Q: What does HSE06 ΔSCF on r²SCAN+rVV10 geometries give for a C atom (bonded to 2 H, O and C; C-O 1.41 Å, C-C 1.51 Å; one of 2 alike) of intact adsorbed Si(OEt)4 on bare β-Si3N4(0001) (coverage 0.67 per nm²) (remark: not checked against measurements; the surface is metastable, as it has a lower form; partly dissociated, with a bond stretched by over 18%)?
A: The C 1s core-electron binding-energy shift referenced to the C with 2 H, O and C neighbours in gas-phase tetraethoxysilane is 0.46 eV.

Task: estimate the PBEsol ΔSCF on r²SCAN+rVV10 geometries result for a C atom (in CH3AlCl; bonded to 3 H and Al) of reacted AlMe2Cl (split into CH3AlCl (on Cu and O) and CH3O (with O from the slab, with no bond to the surface)) on bare Cu$_{2}$O(111) surface (at a coverage of 0.81/nm²) (remark: not checked against measurements; another termination may be more stable; the surface is metastable, as it has a lower form; other products may be lower).
Answer: C 1s binding energy shift relative to C bonded to 3 H and Al in gas-phase AlMe2Cl -0.88 eV

Q: What does PBEsol ΔSCF on r²SCAN+rVV10 geometries give for a C atom (bonded to 2 H, C and P) of intact adsorbed BuPO3H2 on O(2×2)/Ru(0001) surface with hcp-site O at 1/4 ML coverage (at a coverage of 0.57/nm²) (remark: not checked against measurements)?
A: The core-level C 1s binding-energy shift (relative to C bonded to 2 H, C and P in gaseous BuPO3H2, after adding the adsorbate-free surface's work function) is -0.53 eV.

Q: What does r²SCAN ΔSCF on r²SCAN+rVV10 geometries give for a C atom (in C5MoO5; bonded to O and Mo, and to 3 Ni of the surface; one of 3 alike) of reacted Mo(CO)6 (split into C5MoO5 (on Ni) and CO (on Ni)) on clean (111) surface of nickel (at a coverage of 1.20/nm²) (remark: not checked against measurements; other products may be lower)?
A: The C 1s core-level shift (work function of the adsorbate-free surface added) with respect to C bound to O and Mo in gaseous molybdenum hexacarbonyl is -3.24 eV, the initial-state part of the C 1s shift (relative to C bonded to O and Mo in gaseous hexacarbonylmolybdenum, after adding the adsorbate-free surface's work function) is -0.05 eV and the final-state (screening) part of the C 1s shift (relative to C bonded to O and Mo in gaseous hexacarbonylmolybdenum, after adding the adsorbate-free surface's work function) is -3.19 eV.